Computed values

revPBE gives a 2D sheet of MoSeTe (uniaxially strained in-plane by +1.5%, normal to a shortest lattice vector) a CBM effective mass of 0.58 m_e.
optB86b-vdW gives ScIn3O6 (#8) a CBM effective mass of 0.25 m_e.